Computed values

r2SCAN+rVV10 run on KAlTa4Te4 in P4/m, #83 finished: magnetic moment = 0.0 μB per atom
r²SCAN run on chalcopyrite InGaP2 in I-42d, #122 finished: magnetic moment = 0.0 μB per atom
r2SCANh run on K3NiS2 in R-3c (remark: the magnetic order is undecided) finished: magnetic moment = 0.2 μB per atom
r2SCAN+rVV10 run on LiIn2AsTe2 in P-4m2, #115 finished: magnetic moment = 0.0 μB per atom